First-principles data

MgCa2As2 in Cmc21, #36; r2SCAN+rVV10; volume: 25 Å³/atom
V2CaO5 in Pmmn, #59; r2SCAN with the gap of HSE06, with independent particles; film's extinction coefficient k at 193 nm: 0.08; film's refractive index n at 193 nm: 2.52
In2CuY in I4/mmm, #139; Meep, on r2SCAN+rVV10; contrast of the mask's dense lines: 92.9 %; mask's difference in best focus between two pitches: 13.9 nm
Zn3LuN3 in P63/mmc, #194; HSE; formation energy: -0.5 eV/atom
Fe13Mn3 in Amm2, #38; r²SCAN; volume: 12 Å³/atom
Th2Y3 in R-3m, #166; optB86b-vdW; formation energy: 0.0 eV/atom
SnCaO3 in Pnma, #62; Boltzmann equation in the hybrid HSE06; share of the lattice thermal conductivity that is tunnelling between modes at 300 K by the Boltzmann equation in HSE06: 8.11 %; ratio of the best direction's lattice thermal conductivity to the worst's at 300 K by the Boltzmann equation in HSE06: 1.09; lattice thermal conductivity in its worst direction at 300 K by the Boltzmann equation in HSE06: 6.34 W/(m K); mean width of the phonons, as a share of their frequency, at 300 K by the Boltzmann equation in HSE06: 2.07 %; mean lattice thermal conductivity at 300 K by the Boltzmann equation in HSE06: 6.70 W/(m K); mean lattice thermal conductivity in HSE06 at 300 K in grains of 20 nm: 3.17 W/(m K) [experimental value: thermal conductivity 0.03 W/(cm K), or 3 W/(m K) (ceramic, 337.4 K, sample density 5.08 g/cm3, water absorption 0.57%, longitudinal heat flow)]
AgRhNd2 in P21/m, #11; r²SCAN; bulk modulus: 72 GPa
ScGeSi in Cmcm, #63; r2SCAN, Reuss's bound at 300 K; Reuss bulk modulus at 300 K by r2SCAN: 81.5 GPa
Ir4Tc in I4/m, #87; revTPSS; formation energy: -0.1 eV/atom
CdMg4Se5 in Cmc21, #36; DD-RSH-CAM with spin-orbit coupling; theoretical band gap: 3.9 eV
CdPdY4 in F-43m, #216; r2SCAN, from the Fermi surface; mean plasma frequency: 1.44 eV
GaTa3C2 in P63/mmc, #194; r²SCAN; width of the hyperbolic range of photon energy: 0.00 eV; chroma C*: 6; lightness L*: 84; redness a*: -4; yellowness b*: 4; least plasma energy over polarisations: 1.63 eV
LiBC4N4 in P-43m, #215; a calculation of effective masses (r2SCAN on HSE06's structure, without spin-orbit coupling); holes' distance to the next band at their edge: 0.00 eV
Mn4ZrCaSi4 in P4/mmm, #123; r²SCAN; largest atomic moment: 2.38 μB; magnetisation: 0.00 T; size of the spin polarisation at Fermi level: 0.00 %; lead of parallel spins over the best other order: -20 meV per magnetic atom
InNb8C4 in C2/m, #12; r²SCAN; formation energy: -0.5 eV/atom